Simulation summary

[r²SCAN+U] Mn(CO3)2 (P21/c), at 300 K: lattice thermal conductivity = 9.7 W/(m K), isotopically pure lattice thermal conductivity = 9.7 W/(m K), lattice thermal conductivity in 100 nm grains = 6.6 W/(m K), lattice thermal diffusivity = 4.1 mm²/s, isochoric heat capacity = 2.36 MJ/(m³ K), heat capacity weighted anharmonic linewidth percent of frequency = 1.3
[r²SCAN+rVV10] rhombohedral ordered In₀.₅Al₀.₅Sb (R3m), at a temperature of 300 K: lattice thermal conductivity = 17 W/(m K), isotopically pure lattice thermal conductivity = 17 W/(m K), lattice thermal conductivity in 100 nm grains = 7.1 W/(m K), lattice thermal diffusivity = 13 mm²/s, isochoric heat capacity = 1.23 MJ/(m³ K), heat capacity weighted anharmonic linewidth percent of frequency = 0.51
[r²SCAN+U] triclinic Co₂GeO₃ (P1̄), at a temperature of 300 K: lattice thermal conductivity (a) = 4.7 W/(m K), lattice thermal conductivity (b) = 3.7 W/(m K), lattice thermal conductivity (c) = 5.4 W/(m K)
[r²SCAN+U] MgMnInO4 (P4122), at 600 K: lattice thermal conductivity (a) = 7.3 W/(m K), lattice thermal conductivity (b) = 7.3 W/(m K), lattice thermal conductivity (c) = 6.0 W/(m K)
[r2SCAN meta-GGA] tetragonal gadolinium oxytelluride (I4/mmm), at a temperature of 300 K: lattice thermal conductivity (a) = 6.7 W/(m K), lattice thermal conductivity (b) = 6.7 W/(m K), lattice thermal conductivity (c) = 2.0 W/(m K)
[r²SCAN+rVV10] monoclinic Ca₃AsP (P2₁/c), at a temperature of 300 K: lattice thermal conductivity = 2.3 W/(m K), isotopically pure lattice thermal conductivity = 2.3 W/(m K), lattice thermal conductivity in 100 nm grains = 1.8 W/(m K), lattice thermal diffusivity = 1.6 mm²/s, isochoric heat capacity = 1.47 MJ/(m³ K), heat capacity weighted anharmonic linewidth percent of frequency = 1.6
[r²SCAN+rVV10] trigonal SnGe₂Se₃ (P3m1), at a temperature of 300 K: lattice thermal conductivity (a) = 1.6 W/(m K), lattice thermal conductivity (b) = 1.6 W/(m K), lattice thermal conductivity (c) = 1.1 W/(m K)
[r2SCAN meta-GGA] tetragonal Tb₂O(SeO₃)₂ (P4₂/ncm), at a temperature of 300 K: lattice thermal conductivity = 2.9 W/(m K), isotopically pure lattice thermal conductivity = 2.9 W/(m K), lattice thermal conductivity in 100 nm grains = 2.2 W/(m K), lattice thermal diffusivity = 1.2 mm²/s, isochoric heat capacity = 2.40 MJ/(m³ K), heat capacity weighted anharmonic linewidth percent of frequency = 1.8